[r²SCAN] amorphous indium gallium zinc oxide with an atomic ratio of In:Ga:Zn = 1:3:6, O atom (neighbours Zn at 1.94 Å (which has 3 O), Ga at 1.94 Å (4 O), Ga at 1.97 Å (4 O), Zn at 2.37 Å (4 O); 2.0 Å from the defect) at an O vacancy (charge +2; the missing O was bonded to 2 Ga and 1 Zn; nearest metals Ga at 1.6 Å, Ga at 2.0 Å, Zn at 2.4 Å, Ga at 3.3 Å and Zn at 3.3 Å) (remark: not checked against measurements; a learned potential made the glass; includes a lasting rearrangement of the glass; without the cell's charged background, about 0.2 eV higher per unit of positive charge; with the core hole its sign may differ): initial-state O 1s core-level binding energy shift relative to the O average in the defect-free film = 1.09 eV, change in the atom's initial-state O 1s binding energy on introducing the defect = 1.58 eV
[RPBE//rev-vdW-DF2] SiH2I2* → SiHI2* + H* step on Ni-terminated δ-Ni2Si(100), indexed with b < a < c, at an Si precoverage of 13.4 nm⁻², surface cell area 1.05 nm² (remark: the surface itself rearranges): transition-state energy relative to the separately adsorbed products = 1.93 eV, transition-state energy referenced to the vapor-phase reactant = 0.75 eV
[r2SCAN+rVV10] ZrO2 in the polar orthorhombic Pca2_1 structure with N substituted on 1.56% and H on 1.56% of the anion sites, homogeneous switching via polar/spacer layer exchange, stress-free Zr32O62NH cell (remark: this method missed its lab check; real films switch at far lower fields): theoretical intrinsic coercivity from the steepest slope of the polarization-reversal path, forward = 10.0 MV/cm, ideal coercive field from the steepest point of the switching energy profile, backward = 8.3 MV/cm
[r2SCAN+rVV10] bixbyite-type In2O3(111), hydroxylated, with a bridging OH density of 3.4 nm⁻², reaction O-H* + SiCl4 → O-SiCl3* + HCl (first ligand exchange), 1.78 nm² supercell (remark: not checked against measurements; includes a rearrangement of the surface): initial-state adsorption energy ΔE_ads (negative if energetically favourable) = -1.48 eV
[CCSD(T)//ωB97X-D3(BJ)] gas-phase dissociative electron attachment e⁻ + triaz → (CH3)2CHNNN⁻ + iPr, parent molecule: the neutral radical of the 1,3-diisopropyltriazenido ligand (remark: not checked against measurements): thermochemical threshold Eth(0 K) = 0.60 eV
[LDA on r2SCAN+rVV10 geometries] short-circuited Rh/o-Hf0.5Zr0.5O2/Rh heterostructure (polar Pca2_1 phase, all layers (111)-oriented), 6 cation planes thick, ordered alloy, fcc Rh strained to fit the film, abrupt single-domain model, polarization counted from cubic fluorite, with 1/2 O removed and 1/2 F added for each outermost cation at its top interface, at the top electrode (remark: the same calculation in r2SCAN+rVV10 missed its lab check; includes any change in the interface's bonding): n-type SBH difference between polarization states (away from minus toward the electrode) = -0.21 eV
[harmonic transition-state theory on rev-vdW-DF2] reaction Ru(cymene)(chd)* → Ru(cymene)* + chd* on Ru(0001) precovered with 5.0 O per nm², 1.59 nm² cell, chd: 1,3-cyclohexadiene, cymene: p-cymene (remark: this method missed its lab check on clean surfaces' barriers; the barrier may be too high, as the path starts above the reactants' lowest state; the path may rise further; any barrier to entering the layer is left out; only an estimate, as no saddle converged; may be too fast, as any rise to the separated fragments isn't counted): log10 of the probability of reaction per impinging gas molecule at 300 °C, provided the layer does not block it = -3.8
[r2SCAN ΔSCF on HSE06 geometries] a-Al2O3-coated a-SiO2, O atom (bonded to 2 Si at 1.61 to 1.62 Å with an angle of 122°; 3.4 Å from the defect's centre; 1.7 Å into the amorphous SiO2 from the interface) at interstitial H (charge -1; 3.8 Å into the amorphous SiO2 from the interface) in a stack (remark: atoms' shifts narrowly missed their lab check; one small model of the interface; atoms move off their sites; not converged with the cell's size): defect-induced shift in the O 1s binding energy of the same atom = -0.64 eV
[r²SCAN] amorphous oxide of Ga and Zn in the atomic ratio 5:1, H atom (neighbours Ga at 1.58 Å (which has 3 O), Ga at 1.77 Å (4 O); nearest O at 2.30 and 2.46 Å) at an O vacancy with two H 3.8 and 4.0 Å away (charge +1; as unbonded H and H on metal; the missing O was bonded to 3 Ga; the metals nearest to the vacant site are Ga at 1.7 Å, Ga at 2.1 Å, Ga at 2.5 Å, Ga at 3.0 Å and Ga at 3.4 Å) (remark: a learned potential made the glass; this form is never the stable one in HSE06): integrated s spin density within the atom's PAW sphere = 0.001 electrons
[ωB97M-V/SMD//B3LYP-D4 with 12 explicit outer waters] the aqueous equilibrium [Rh(H2O)6]³⁺ + SO4²⁻ ⇌ [Rh(SO4)(H2O)5]⁺ + H2O, ligand, in any protonation state: sulfate (remark: this method missed its lab check; the method's mean absolute error on like measurements is 2.5 log units): log10 of the association constant at 25 °C = 6.7, standard-state reaction Gibbs free energy (25 °C) = -38.5 kJ/mol
[r²SCAN] beta-gallium oxide in C2/m, carbon–vacancy defect pair (C_{O}–Va_{O}), O sites: CN = 4 to Ga, d_avg = 2.01 Å, and CN = 3 to Ga, d_avg = 1.87 Å, M = 1 μB (q = -1), 0 μB (q = -2), metastable at q = -1 (remark: one charge is never the lowest (negative U); this method missed its lab check): E(-1/-2) - E_VBM = 2.33 eV, E_CBM - E(-1/-2) = 0.69 eV
[HSE06-D3(BJ)//r2SCAN+rVV10 with a CCSD(T) cluster correction] SiO2(101) (α-cristobalite, 4.9 single silanols/nm²), reaction O-SnMe(NMe2)2* + NH3 → O-SnMe(NH2)(NMe2)* + HNMe2 (co-reactant's ligand exchange; following O-H* + SnMe(NMe2)3 → O-SnMe(NMe2)2* + HNMe2; the grafted Sn is bonded to one O of the surface), 1.63 nm² supercell (remark: r2SCAN+rVV10 missed its lab check on barriers; a barrierless path may exist): E(TS) − E(adsorbed reactants) = 0.57 eV, E(TS) − E(separated reactants) = -0.07 eV, reverse activation energy relative to the adsorbed products = 0.78 eV, overall ΔE‡ including the desorption step (greatest rise from any state to any that follows it) = 0.90 eV